DFT results

- SnS2, nanosheet, two monolayers stacked with a 180° twist, sulfur above sulfur: rVV10 electron affinity 5.5 eV
- Be2YNbGe2 in P-3m1: PBE formation energy -0.5 eV/atom
- PbTl2GeTe2, nanosheet, double layer, interlayer rotation 180°, Te at the Pb top site: PBE+D3(BJ) (remark: doubtful) work function 4.9 eV
- PdNiSiGe in P21, superlattice, 2/2 stacking: LDA formation energy -0.4 eV/atom